When monoclinic MnSnSe4 (P2/m) is calculated with r2SCAN+rVV10, the rms displacement along one axis at 298 K (Mn) is 0.104 Å, the rms displacement along one axis at 298 K (Sn) is 0.115 Å and the rms displacement along one axis at 298 K (Se) is 0.112 Å.
We ran r2SCAN on hexagonal Ca3La3(BO3)5 (P63mc) and found that its rms displacement along one axis at 298 K (Ca) is 0.074 Å, its rms displacement along one axis at 298 K (La) is 0.071 Å, its rms displacement along one axis at 298 K (B) is 0.074 Å and its rms displacement along one axis at 298 K (O) is 0.089 Å.